Computed values

Calculations on the band of the O-H stretch of weakly hydrogen-bonded OH bonded to Si (the lower in wavenumber of 2 such; 4 modes per cell) at the reacting site before the step O-H* + RuCpEt(CO)2 → O-Ru(C5H5)(CO)2* + C2H6 on hydroxylated α-cristobalite SiO₂(101) (single silanols, 4.9 OH/nm²) (slab model with a cell area of 1.6 nm²) with GGA-PBEsol (remark: not checked against measurements) yield an IR intensity per cell with the field normal to the surface of 57 km/mol.